Calculated properties

r2SCAN+rVV10 gives Sn-substituted Pca2₁ ZrO2, 6.25% of cation sites ((111) film at +2% biaxial strain, one quasi-random Zr30Sn2O64 cell, single domain, axis 1 the long one and 3 along the polarization as counted from fluorite) a clamped-ion e33 of 0.60 C m⁻², an e33, ionic part of -2.66 C m⁻² and a clamped-ion component C33 of the elastic tensor of 412 GPa.
r2SCAN+rVV10 gives polar orthorhombic (Pca21) Hf0.5Zr0.5O2 with Y on 6.25% of the cation sites and H on 3.12% of the anion sites (stress-free, one quasi-random Hf15Zr15Y2O62H2 cell, single domain, axis 1 the long one and 3 along the polarization as counted from fluorite) a clamped-ion e33 of 0.60 C m⁻², an e33, ionic part of -2.04 C m⁻² and a clamped-ion component C33 of the elastic tensor of 426 GPa.
r2SCAN+rVV10 predicts that polar orthorhombic (Pca21) Hf0.5Zr0.5O2 with Si on 6.25% of the cation sites and Ce on 6.25% of the cation sites (stress-free, one quasi-random Hf14Zr14Si2Ce2O64 cell, single domain, axis 1 the long one and 3 along the polarization as counted from fluorite) has a clamped-ion e33 of 0.54 C m⁻², an e33, ionic part of -2.75 C m⁻² and a clamped-ion component C33 of the elastic tensor of 438 GPa.
r2SCAN+rVV10 gives polar orthorhombic (Pca21) Hf0.5Zr0.5O2 with Gd on 12.5% of the cation sites and F on 6.25% of the anion sites (stress-free, one quasi-random Hf14Zr14Gd4O60F4 cell, single domain, axis 1 the long one and 3 along the polarization as counted from fluorite) a clamped-ion e33 of 0.56 C m⁻², an e33, ionic part of -1.99 C m⁻² and a clamped-ion component C33 of the elastic tensor of 412 GPa.